With transition-state theory on r2SCAN+rVV10 (no better than guessing on published processes), we obtain for the initial uptake of tetrakis(dimethylamido)hafnium with no inhibitor on bare W(110) vs. AlN(0001), surface Al atoms ¾ NH2-capped and ¼ NH3-capped (under 10 Pa of precursor) (remark: this method missed its lab check on sticking probabilities; first steps on ideal surfaces, not a film's selectivity; this approach missed its lab check on selectivity; uptake on W(110) may be too high) a log10 uptake rate on W(110) minus log10 uptake rate on AlN at 150 °C of 8.2, a log10 uptake rate on W(110) minus log10 uptake rate on AlN at 250 °C of 8.2 and a log10 uptake rate on W(110) minus log10 uptake rate on AlN at 350 °C of 8.2.